Simulation summary

According to HSE06 on r²SCAN geometries, an In atom (with a share of the trapped electrons; neighbours O at 2.21, 2.23, 2.29, 2.33 and 2.60 Å; nearest metal Ga at 2.60 Å; 1.83 Å from the defect) at an O vacancy holding one H (charge -1; as H on metal; the missing O was bonded to 2 In and 1 Ga; nearest metals Ga at 1.5 Å, In at 1.8 Å, In at 2.3 Å, Zn at 3.1 Å and Zn at 3.2 Å) in melt-quenched amorphous InGaZnO4 (quench rate 3 K/ps) (remark: such values missed their lab check, which had only other elements; a learned potential made the glass; it may ionize in a larger cell; metals trap two of the electrons, and in HSE06 such forms are almost never as stable as charge +1) has a ¹¹⁵In quadrupolar coupling constant C_Q of -275 MHz and a quadrupole asymmetry parameter η of 0.71.